First-principles data

DFT (r2SCAN) gives LuSF (space group R-3m, No. 166) a crystal density of 6.82 g/cm3, a ΔE vs. competing phases of 15 meV per atom and a cohesive energy (E_coh) of 5.95 eV per atom. As measured, LuSF (hexagonal β, P63/mmc) has a density of 6.73 g/cm³ (X-ray density).

DFT (r2SCAN) predicts that Cu2CaSi2 (space group I4/mmm, No. 139) has a crystal density of 4.63 g/cm3, a ΔE vs. competing phases of -35 meV per atom, a cohesive energy (E_coh) of 4.28 eV per atom and a DOS at the Fermi level of 0.29 per eV per atom.

DFT (PBE) gives CdBa4Si6 (space group P-6m2, No. 187) a crystal density of 4.31 g/cm3, a ΔE vs. competing phases of 31 meV per atom, a cohesive energy (E_coh) of 3.61 eV per atom and a DOS at the Fermi level of 0.38 per eV per atom.

r2SCAN+rVV10 gives Tl2PtS2 (space group Cmc21) a crystal density of 9.10 g/cm3, a ΔE vs. competing phases of 46 meV per atom and a cohesive energy (E_coh) of 3.82 eV per atom.

DFT (r2SCAN) gives Cu2CsSi (space group R-3m, No. 166) a crystal density of 4.92 g/cm3, a ΔE vs. competing phases of 37 meV per atom, a cohesive energy (E_coh) of 3.34 eV per atom and a DOS at the Fermi level of 0.39 per eV per atom.

r2SCAN+U gives VLiO2 (space group I4_1/amd, No. 141) a crystal density of 4.18 g/cm3 and a ΔE vs. competing phases of -28 meV per atom. In experiments on VLiO2 (R-3m), the density is 4.4 g/cm³.

r2SCAN+rVV10 predicts that Ni2Y2I (space group P6_3/mmc, No. 194) has a crystal density of 6.16 g/cm3, a ΔE vs. competing phases of 2 meV per atom, a cohesive energy (E_coh) of 4.71 eV per atom and a DOS at the Fermi level of 0.84 per eV per atom.

DFT (r2SCAN) gives Fe3ZnC (space group R-3m) a crystal density of 7.18 g/cm3, a ΔE vs. competing phases of 97 meV per atom, a cohesive energy (E_coh) of 4.53 eV per atom and a DOS at the Fermi level of 0.34 per eV per atom.

DFT (r2SCAN) gives InCdMgLi (space group R-3m, No. 166) a crystal density of 5.05 g/cm3, a ΔE vs. competing phases of 95 meV per atom, a cohesive energy (E_coh) of 1.84 eV per atom and a DOS at the Fermi level of 0.27 per eV per atom.

r2SCAN+rVV10 gives RaPoO3 (space group P2_1/c, No. 14) a crystal density of 9.03 g/cm3, a ΔE vs. competing phases of -57 meV per atom and a cohesive energy (E_coh) of 4.53 eV per atom.

r2SCAN+rVV10 predicts that Zn2PtTi (space group F-43m, No. 216) has a crystal density of 10.79 g/cm3, a cohesive energy (E_coh) of 4.20 eV per atom and a DOS at the Fermi level of 0.367 per eV per atom.

DFT (r2SCAN) predicts that TiCoAs2 (space group P-3m1) has a crystal density of 6.81 g/cm3, a ΔE vs. competing phases of 83 meV per atom, a cohesive energy (E_coh) of 4.41 eV per atom and a DOS at the Fermi level of 0.48 per eV per atom.

DFT (r2SCAN) gives Na3ScB2O6 (space group Pnnm, No. 58) a crystal density of 2.74 g/cm3, a ΔE vs. competing phases of 17 meV per atom and a cohesive energy (E_coh) of 5.72 eV per atom.

DFT (r2SCAN) predicts that BAsO3 (space group R3c, No. 161) has a crystal density of 3.22 g/cm3, a ΔE vs. competing phases of 68 meV per atom and a cohesive energy (E_coh) of 5.35 eV per atom.

r2SCAN+rVV10 predicts that Li2AuTe2 (space group P-3m1) has a crystal density of 6.68 g/cm3, a ΔE vs. competing phases of 294 meV per atom, a cohesive energy (E_coh) of 2.86 eV per atom and a DOS at the Fermi level of 0.74 per eV per atom.

r2SCAN+rVV10 gives AlCa2SiI (space group R3m, No. 160) a crystal density of 3.27 g/cm3, a ΔE vs. competing phases of 38 meV per atom, a cohesive energy (E_coh) of 3.76 eV per atom and a DOS at the Fermi level of 0.15 per eV per atom.